Calculated properties

## Al3TaN4 (P63/mmc)
r2SCAN, at 300 K with vibrations results
volume at 300 K with vibrations by r2SCAN: 8.94 Å³ per atom